Calculated properties

Q: What does r2SCAN+SOC give for cubic TiC?
A: The density of electronic states g(E) within roughly 0.4 eV on either side of the Fermi level is 0.132 states/eV per atom.

Q: What does GGA-PBEsol give for Zr substituting for Nb in NbCo5 (F-43m) (1 in 4)?
A: The density of electronic states g(E) within roughly 0.4 eV on either side of the Fermi level is 1.389 states/eV per atom, the spin polarisation in the vicinity of the Fermi level is -60.75 %, the total magnetization of the cell is 22.82 μ_B and the largest local magnetic moment (spin contribution) is 1.600 μ_B.

Q: What does r2SCAN+SOC give for Y_{Ag}[0] in AgPd5Y2 (I4/mmm, no. 139) (32-atom supercell)?
A: The density of electronic states g(E) within roughly 0.4 eV on either side of the Fermi level is 0.277 states/eV per atom.

Q: What does r²SCAN give for AlHgNb4C2 (Amm2, no. 38)?
A: The density of electronic states g(E) within roughly 0.4 eV on either side of the Fermi level is 0.403 states/eV per atom.

Task: estimate the r2SCAN+SOC result for a neutral Ta vacancy (next to 4 Au, 4 Nb and 6 Ta) in Ta3Nb2Au (P4/mmm) (24-atom cell).
Answer: density of electronic states g(E) within roughly 0.4 eV on either side of the Fermi level 0.948 states/eV per atom

Q: What does HSE give for Al6CuCo (Pmmm, no. 47)?
A: The density of electronic states g(E) within roughly 0.4 eV on either side of the Fermi level is 0.357 states/eV per atom.

Task: estimate the r²SCAN result for V_{W}[0] (next to 4 Ta and 4 W) in MoW7Nb2Ta2 (P3m1, no. 156) (36-atom supercell).
Answer: density of electronic states g(E) within roughly 0.4 eV on either side of the Fermi level 0.558 states/eV per atom

Q: What does GGA-PBEsol give for Cr_{i}[0] in Cr4InAuS8 (F-43m, no. 216) (28-atom supercell) (remark: doubtful: the moment doesn't fit the electron count, so bands are partly filled on this k-mesh)?
A: The density of electronic states g(E) within roughly 0.4 eV on either side of the Fermi level is 0.309 states/eV per atom, the spin polarisation in the vicinity of the Fermi level is -11.16 %, the total magnetization of the cell is 25.16 μ_B and the largest local magnetic moment (spin contribution) is 2.743 μ_B.